## alpha-quartz SiO2 [P3221], Mg on Si's site next to a vacancy of O, charge +1, spin 1/2, about C1 symmetry, nucleus: O with 2 Si at 1.59 to 1.61 Å, 2.56 Å from the atom with the most spin
r²SCAN on HSE06 geometries results
remark: HSE06, which gave the structure, may spread the hole too far; in a test radical the isotropic part was over 25% off the all-electron value
isotropic ¹⁷O hyperfine constant A_iso: -6.75 MHz
anisotropic part b of the ¹⁷O hyperfine interaction (A∥ = a_iso + 2b): -7.35 MHz